First-principles data

orthorhombic Zr5Si2Sb2 (Cmce) by r2SCAN meta-GGA → Fermi-level density of states g(EF) in the presence of SOC 0.47 per eV per atom
monoclinic Rh2GeP (P21/c) by r2SCAN meta-GGA → average Bader volume of Rh 15.2 Å³, average Bader volume of Ge 13.9 Å³, average Bader volume of P 13.4 Å³
Zr2Pd9Ga (P4/mmm) by r2SCAN meta-GGA → K0 181 GPa
KCu2Sc3Se6 (C2/m) by r2SCAN meta-GGA → ΔE(VB1–VB2) 0.24 eV